Computed values

| formula | symmetry | system | method | remark | result |
|---|---|---|---|---|---|
| Ca8Ni15AlO24(O2)8 | #6 | - | r2SCAN+U | - | largest local moment 0.98 μ_B; J_s 0.01 T; lowest energy among non-FM spin configurations, referenced to FM -11 meV per magnetic atom |
| Li2Ca(CO3)2·2H2O | #14 | - | r2SCAN+rVV10 | - | bulk modulus K 50 GPa |
| Th2SiTe2 | P-3m1 | - | r2SCAN+D4 | - | mass per unit volume 7.03 g/cc; decomposition energy ΔE_d (compound minus competing phases) 179 meV/atom |
| pyrochlore Y2Ge2O7 | - | - | DFT-PBEsol | - | computed electronic band gap 3.34 eV |
| BiTa8V7O40 | #8 | - | r2SCANh | - | net magnetization 0.00 Bohr magnetons per atom |
| Mn6TiO8 | #225 | - | DFT-HSE06 | - | largest local moment 4.26 μ_B; J_s 0.00 T; lowest energy among non-FM spin configurations, referenced to FM -76 meV per magnetic atom |
| (001)-oriented Ru3Zn surface | #51 | - | learned potential, on a structure that it relaxed and DFT didn't | - | CO adsorption energy E_ads by machine-learned force field (MLFF-optimised geometry, not re-optimised with DFT) -1.57 eV |
| Na5Nd4Au(BO3)6 | #8 | - | DFT-r2SCAN | - | mass per unit volume 4.98 g/cc; decomposition energy ΔE_d (compound minus competing phases) 28 meV/atom |
| Sc10Sn6N | P-31m | - | DFT-r2SCAN | - | net magnetization 0.00 Bohr magnetons per atom |
| RuSbTe | Pnma | (111) surface | DFT-r2SCAN | perhaps lowered by a distortion | surface formation energy 0.65 J m⁻² |
| Ag2In2SF6 | #227 | - | DFT-r2SCAN | - | electronic part of the relative permittivity at the r²SCAN level 3.91 |
| (100)-oriented Fe5Co6Si surface | #71 | - | DFT-r2SCAN | - | surface formation energy 2.56 J m⁻² |
| Lu2VN2S2 | I41/acd | face: (0 0 1) | DFT-r2SCAN | - | Wulff-averaged surface energy 0.51 J m⁻²; Wulff area fraction of the main facet family 66 %; equilibrium crystal shape (ECS) flatness 3.76; elongation of the equilibrium crystal habit 1; ECS sphericity 0.67; E_f of a 5 nm nanoparticle -1.730 eV atom⁻¹ |
| (210)-oriented BeGa2SiN4 surface | #33 | - | DFT-r2SCAN | - | surface formation energy 1.88 J m⁻² |
| CuBSe2 | #14 | - | HSE06+D3 | - | computed smallest valence-to-conduction band separation at the same k-point 1.58 eV; computed E_gap with SO coupling 1.24 eV; mass per unit volume 5.47 g/cc; decomposition energy ΔE_d (compound minus competing phases) 162 meV/atom |
| NiZn10Si9P20 | #82 | - | DFT-HSE06 | - | computed electronic band gap 0.00 eV |